Calculated properties

Q: What does r2SCAN shifted to the HSE06 gap give for O6Sr2TaY (I4/m, #87)?
A: The n(0) is 1.96, the high-frequency dielectric constant is 3.83, the RI at 589 nm is 1.99, the birefringence Δn at long wavelengths is 0.019, the optical birefringence at 589 nm is 0.020 and the νd is 38.

Task: estimate the r2SCAN+rVV10 shifted to the HSE06 gap result for I4LiTl (I-4, #82).
Answer: n(0) 2.25, high-frequency dielectric constant 5.05, RI at 589 nm 2.69, birefringence Δn at long wavelengths 0.006, optical birefringence at 589 nm 0.075 and threshold energy for direct absorption of 1 per micrometer 2.17 eV

Q: What does r2SCAN+U shifted to the HSE06 gap give for MnNi3O12Y4 (P-1, #2)?
A: The n(0) is 2.72, the high-frequency dielectric constant is 7.38, the RI at 589 nm is 2.43, the birefringence Δn at long wavelengths is 0.158, the optical birefringence at 589 nm is 1.487 and the threshold energy for direct absorption of 1 per micrometer is 1.54 eV.

Q: What does r2SCAN+U+rVV10 shifted to the HSE06 gap give for FeSO3·3H2O (P2_1/c, #14)?
A: The n(0) is 1.65, the high-frequency dielectric constant is 2.73, the RI at 589 nm is 1.67, the birefringence Δn at long wavelengths is 0.026, the optical birefringence at 589 nm is 0.027 and the νd is 48.

Q: What does r2SCAN shifted to the HSE06 gap give for CMg2 (Fm-3m, #225)?
A: The n(0) is 2.71, the high-frequency dielectric constant is 7.32, the RI at 589 nm is 2.99, the threshold energy for direct absorption of 1 per micrometer is 2.33 eV, the theoretical energy difference ΔE (absorption onset minus band gap) is 0.94 eV and the threshold energy for direct absorption of 10 per micrometer is 3.07 eV.

Task: estimate the r2SCAN+U shifted to the HSE06 gap result for CrCuGaO4 (P4_122, #91).
Answer: n(0) 2.04, high-frequency dielectric constant 4.15, RI at 589 nm 2.09, birefringence Δn at long wavelengths 0.130, optical birefringence at 589 nm 0.157 and νd 26

Task: estimate the r2SCAN shifted to the HSE06 gap result for CsN2Pa (R-3m, #166).
Answer: n(0) 2.45, high-frequency dielectric constant 6.00, RI at 589 nm 2.60, birefringence Δn at long wavelengths 0.238, optical birefringence at 589 nm 0.273 and threshold energy for direct absorption of 1 per micrometer 2.80 eV

Task: estimate the r2SCAN+rVV10 shifted to the HSE06 gap result for C6H18AsCl2NSi2 (P-1, #2).
Answer: n(0) 1.66, high-frequency dielectric constant 2.77, RI at 589 nm 1.69, birefringence Δn at long wavelengths 0.067, optical birefringence at 589 nm 0.077 and νd 37

Task: estimate the r2SCAN shifted to the HSE06 gap + SOC result for BiCaO5Ta (Pbca, #61).
Answer: n(0) 2.11, high-frequency dielectric constant 4.46, RI at 589 nm 2.18, birefringence Δn at long wavelengths 0.027, optical birefringence at 589 nm 0.035 and νd 24

Task: estimate the r2SCAN+rVV10 shifted to the HSE06 gap result for beta-NaOH·4H2O.
Answer: n(0) 1.44, high-frequency dielectric constant 2.07, RI at 589 nm 1.45, birefringence Δn at long wavelengths 0.041, optical birefringence at 589 nm 0.042 and νd 76

Task: estimate the r2SCAN+rVV10 shifted to the HSE06 gap result for Rb2LuCuCl6 (Fm-3m).
Answer: n(0) 1.76, high-frequency dielectric constant 3.10, RI at 589 nm 1.79, νd 39, threshold energy for direct absorption of 1 per micrometer 4.86 eV and theoretical energy difference ΔE (absorption onset minus band gap) 0.38 eV

Q: What does r2SCAN shifted to the HSE06 gap give for O2Si (P-1, #2)?
A: The n(0) is 1.36, the high-frequency dielectric constant is 1.86, the RI at 589 nm is 1.37, the birefringence Δn at long wavelengths is 0.001, the optical birefringence at 589 nm is 0.001 and the νd is 87.
Experiment gives O2Si (amorphous) a refractive index of 1.46 (glass) and an electronic permittivity of 2.25. Experiment gives O2Si (phase not stated) a size of the birefringence of 0.009.

Q: What does r2SCAN shifted to the HSE06 gap give for O4PPbRb (P2_1/m, #11)?
A: The n(0) is 1.74, the high-frequency dielectric constant is 3.02, the RI at 589 nm is 1.77, the birefringence Δn at long wavelengths is 0.041, the optical birefringence at 589 nm is 0.047 and the νd is 35.

Task: estimate the r2SCAN+rVV10 shifted to the HSE06 gap result for C6H6AgNO3S (P2_1/c, #14).
Answer: n(0) 1.81, high-frequency dielectric constant 3.27, RI at 589 nm 1.85, birefringence Δn at long wavelengths 0.270, optical birefringence at 589 nm 0.318 and νd 24

Q: What does r2SCAN+rVV10 shifted to the HSE06 gap give for Sr2InGaSe5 (Cmc21)?
A: The n(0) is 2.57, the high-frequency dielectric constant is 6.61, the RI at 589 nm is 2.87, the birefringence Δn at long wavelengths is 0.103, the optical birefringence at 589 nm is 0.215 and the threshold energy for direct absorption of 1 per micrometer is 2.22 eV.

Q: What does r2SCAN+rVV10 shifted to the HSE06 gap give for InP2S7Tl2 (C2/m, #12)?
A: The n(0) is 2.47, the high-frequency dielectric constant is 6.09, the RI at 589 nm is 2.63, the birefringence Δn at long wavelengths is 0.132, the optical birefringence at 589 nm is 0.161 and the threshold energy for direct absorption of 1 per micrometer is 2.72 eV.